Crystal & Space group & Case & Functional & Remark & Result \\
\hline
Mg5Cr7O16 & C2221 & - & DFT-r2SCAN & the magnetic order is undecided & energy gain of the FM state over the most stable alternative spin configuration -16 meV per magnetic atom \\
Ba$_{2}$Au$_{2}$Zn & Immm, no. 71 & - & DFT-r2SCAN & - & magnetic moment 0.00 μB/atom \\
CaSmNi2Ga2 & P4mm & - & DFT-r2SCAN & - & bulk modulus B$_{0}$ 67 GPa \\
LiHoTe2 & I41/amd & - & DFT-r2SCAN & - & shear elastic modulus 26 GPa; Young's modulus 65 GPa \\
Be$_{50}$C$_{19}$N$_{8}$ & P$\bar{3}$1m, no. 162 & - & DFT-r2SCAN & - & enthalpy of formation -0.48 eV/atom \\
CoAu$_{2}$Ge$_{2}$ & P$\bar{3}$m1, no. 164 & - & DFT-r2SCAN & - & enthalpy of formation 0.18 eV/atom \\
CsPdGa$_{4}$Ge$_{2}$ & P4/mmm, no. 123 & - & r2SCAN+rVV10 & - & D$_{calc}$ 6.58 g/cc; cohesive energy 3.38 eV/atom; DOS(E$_{F}$) 0.366 per eV per atom \\
BeSiP2 & I-42d & (110) surface & r2SCAN+rVV10 & - & ionization potential (IP) 5.85 eV \\
Ba$_{3}$MoO$_{6}$ & P2$_{1}$/c, no. 14 & - & r2SCANh & - & atomic volume 16.8 Å³/atom \\
Ba$_{2}$BiSbO$_{6}$ & C2/m, no. 12 & - & DFT-r2SCAN & - & magnetic moment 0.00 μB/atom \\
GaHfSe$_{3}$ & C2/m, no. 12 & - & DFT-HSE06 & - & calculated minimum direct band gap 1.21 eV; calculated E$_{g}$ (with SOC) 1.09 eV \\
Pb$_{10}$Ir$_{6}$O$_{27}$ & R3m, no. 160 & - & DFT-r2SCAN & - & shear elastic modulus 72 GPa; Young's modulus 183 GPa \\
Na$_{2}$Ge$_{2}$Se$_{5}$ & Pna2$_{1}$, no. 33 & - & DFT-HSE06 & - & calculated minimum direct band gap 2.43 eV; calculated E$_{g}$ (with SOC) 2.35 eV \\
MgCd4O5 & R-3m & - & r2SCAN+rVV10 & - & D$_{calc}$ 7.56 g/cc; formation energy with respect to competing phases 39 meV/atom; cohesive energy 3.75 eV/atom \\
Re$_{9}$Al$_{8}$Si$_{10}$ & I4mm, no. 107 & - & DFT-r2SCAN & - & bulk modulus B$_{0}$ 228 GPa \\
(001)-oriented KNaBa$_{2}$B$_{12}$Se$_{2}$ surface & I$\bar{4}$m2, no. 119 & - & DFT-r2SCAN & - & specific surface energy 0.43 J/m² \\
Rb$_{7}$Al$_{6}$Si$_{6}$ & Fmmm, no. 69 & - & r2SCAN+rVV10 & - & weighted surface energy of the Wulff shape 0.15 J/m²; area fraction of the dominant facet family in the Wulff shape 70 %; 5 nm particle formation energy -0.005 eV/atom \\
Li$_{12}$Zr$_{26}$N$_{39}$ & P$\bar{3}$, no. 147 & - & DFT-r2SCAN & - & magnetic moment 0.00 μB/atom \\
Ba$_{2}$ZrTiS$_{6}$ & Pc, no. 7 & - & DFT-r2SCAN & - & magnetic moment 0.00 μB/atom \\
(001)-oriented Ag$_{2}$HgSiSe$_{2}$S$_{2}$ surface & C2, no. 5 & - & DFT-r2SCAN & - & specific surface energy 0.29 J/m² \\
Cs$_{2}$KLaH$_{6}$ & Fm$\bar{3}$m, no. 225 & - & DFT-HSE06 & - & calculated minimum direct band gap 3.34 eV; D$_{calc}$ 2.99 g/cc; formation energy with respect to competing phases 120 meV/atom \\
alluaudite-type NaCdIn$_{2}$(PO$_{4}$)$_{3}$ & - & - & DFT-HSE06 & - & calculated band gap E$_{g}$ 5.18 eV \\
YTcSi2 & Cmcm & (061) surface & DFT-r2SCAN & - & vacuum work function 4.15 eV \\
(20$\bar{1}$)-oriented FeSb$_{8}$(BF$_{4}$)$_{7}$F$_{36}$ surface & Pm, no. 6 & - & r2SCAN+rVV10 & - & specific surface energy 0.16 J/m² \\